DFT results

formula; system; theory; remark; ¹⁷O quadrupole coupling C_Q (eQV_zz/h) [MHz]; quadrupole asymmetry parameter η
a-InGaZnO4 at a low density of 5.53 g/cm³; "O atom (bonded to 1 In and 2 Zn; 2.68 Å from the defect) at interstitial H (charge +1; as a hydroxyl; nearest metals Zn at 2.4 Å, Zn at 2.4 Å, Zn at 2.4 Å, Ga at 2.4 Å and In at 2.7 Å)"; r2SCAN; "such values missed their lab check; a learned potential made the glass"; 5.59; 0.69